Calculated properties

formula	symmetry	system	functional	remark	highest Γ-point phonon frequency [cm^-1]
Zn2Al2Se5	P-3m1	-	r²SCAN+D3(BJ)	without LO-TO splitting	478
RbSiH2	C2	-	MACE-MPA-0 (machine-learned potential)	without LO-TO splitting	1849
CoPtNi	Imm2	-	DFT-HSE06	without LO-TO splitting	228
Ti6HfNb2In3	Cmmm	+1.2% equibiaxial strain in (001)	DFT-PBEsol	without LO-TO splitting	240
VRh	P2/m	+1% biaxial strain in the (001) plane	DFT-HSE06	without LO-TO splitting	302
NiAs-type AlP	P63/mmc	at 4 GPa	DFT-r2SCAN	without LO-TO splitting	475
WRu3Ge4	R3	-	DFT-PBEsol	without LO-TO splitting	296
LiAgS	F-43m	-	PET-OMAD-S (machine-learned potential)	without LO-TO splitting	267